amorphous SiO2 with 4.1 OH per nm², band of the Si-O stretch of OH bonded to Si (mixed with the bend of OH bonded to Si; motion of the slab's own bonds; the higher in wavenumber of 2 such; one mode per cell) at the reacting site before the step O-SiHCl2* + H2O → O-SiHCl(OH)* + HCl (earlier: SiHCl3 binds at O-H and loses Cl as HCl), 1.5 nm² cell; r²SCAN+rVV10 (remark: one small patch, and a learned potential made the glass); mean length of the stretching bonds: 1.594 Å; Cartesian force constant between the bond's two atoms (along the bond): 32.4 eV/Å²; share of the named motion in the band: 51 %